r²SCAN+rVV10 predicts that the etch step F2(g) → F (on a further Si and a further Si) + F (on a further Si), with the surface's Si-Si parted (the first reaction of F2 near the Sn-Si back bond of (*Si)SnF3; once the site has reacted with 2 F2; Sn in place of the reacting Si atom) on Si(100)-(2×1), with one F on each dimer atom (1.18 nm² cell) has a change in the cell's outward dipole (with the products adsorbed, from the surface before the step) of -0.09 e Å.
r²SCAN+rVV10 predicts that the etch step (*O)3Si(SH) + HF(g) + H2O(g) → (*O)2SiF(SH) + *OH + H2O(g) (HF breaking the Si-O back bond, with H2O as the proton's relay) on α-cristobalite SiO2(101) with 4.9 single silanols per nm² (1.63 nm² cell) has a change in the cell's outward dipole (after the step, with any gaseous product gone, from the surface before the step) of 0.15 e Å.